We ran r²SCAN on Mn_Mg in CMgN₂ (R3̄m) (1 in 8) and found that its substitution energy is 1.8 eV.
When Cl₂N₃S₂V (P1̄) is calculated with M05, the calculated band gap is 2.4 eV.
When a (1 0 0)-oriented GeLi₂PbSe₄ surface (I4̄2m) (6.8 Å film) is calculated with optB86b-vdW, the electron affinity χ is 4.4 eV.
When AlHf₄Zr (P6̄) is calculated with r²SCAN, the ΔH_f is -0.1 eV/atom.
When Ir₃Ni (P4/mmm) is calculated with HSE (remark: doubtful: it includes the strain energy of another functional's geometry), the ΔH_f is 0.1 eV/atom.
We ran r²SCAN on a (0 0 1)-oriented HgKSe surface (C2/m) (21.7 Å film) and found that its average nearest-neighbor distance is 2.942 Å, its slab thickness d between the centres of the outermost atoms is 19.02 Å and its shortest interatomic contact is 2.739 Å.
We ran WC on a (1 1 0)-oriented OZn surface (I4/m) (11.6 Å film) and found that its valence band maximum below the vacuum level is 5.9 eV. As measured, OZn (P63mc) has an ionisation energy of 7.4 eV.
When Sn_Ge in GeIn₂Te (I4̄2d) (1 in 8) is calculated with PBE0, the calculated largest energy gap near the Fermi level is 0.939 eV and the calculated gap between the highest occupied and lowest unoccupied levels is 0.939 eV.
We ran r²SCAN on a neutral Sc vacancy in YSc2Pt9 (P4/mmm) (24-atom cell, from the pure elements) and found that its defect formation energy is 5.6 eV.
We ran r²SCAN on B₆Co₂₁Ga₂ (Fm3̄m) and found that its N(E) within ~0.4 eV of E_F is 0.939 states/eV per atom, its near-E_F spin polarization is -61.02 % and its maximum local spin moment is 1.975 Bohr magnetons.
We ran r²SCAN on a (0 1 0)-oriented CrO₄W surface (Cmmm) (6.7 Å film) (remark: not the ground state) and found that its N(E) within ~0.2 eV of E_F is 0.254 states/eV per atom, its near-E_F spin polarization is 79.74 % and its maximum local spin moment is 2.845 Bohr magnetons.
We ran GGA-PBEsol on a (1 0 1)-oriented Mo₅Ta₄Ti surface (P4/mmm) (9.4 Å film) and found that its surface energy γ is 3.3 J/m².